{"formula": "(110)-oriented silicon in which every top surface atom carries one F atom", "case": "etch step (*Si)(*SiF)2SiF + HF(g) → (*SiF)2SiF2 + *SiH (HF breaking the Si-Si back bond), 1.25 nm² surface cell", "xc": "HSE06-D3(BJ)//r2SCAN+rVV10 with a ωB97M-V cluster correction", "remark": "not checked against measurements", "pre-reaction adsorption energy (negative = favorable) [eV]": -0.17, "energy change on forming the product from the separated reactants [eV]": -0.80}